First-principles data

Formula	Space group	System	Theory	Result
BN	F-43m	Mg on B's site next to a vacancy of N, charge +1, spin 1/2, about C3v symmetry, nucleus: B with 4 N at 1.55 to 1.57 Å, 2.58 Å from the atom with the most spin, mean of 3 alike	DD-PBE0 on HSE06 geometries	isotropic hyperfine parameter a for ¹¹B 3.31 MHz; ¹¹B anisotropic hyperfine constant b (A∥ = a + 2b) 0.73 MHz; spin density integrated over the atom's Voronoi cell 0.003 electrons
gallium mononitride	-	pair made of a B dopant on a Ga site and a Ca dopant on a Ga site, charge 0, spin 1/2, about Cs symmetry, nucleus: B with 3 N at 1.45 to 1.54 Å, part of the defect, 2.9 Å from the atom with the most spin	PBEsol on HSE06 geometries	isotropic hyperfine parameter a for ¹¹B 0.75 MHz; ¹¹B anisotropic hyperfine constant b (A∥ = a + 2b) 0.56 MHz; e²qQ/h for ¹¹B 3.09 MHz; spin density integrated over the atom's Voronoi cell 0.001 electrons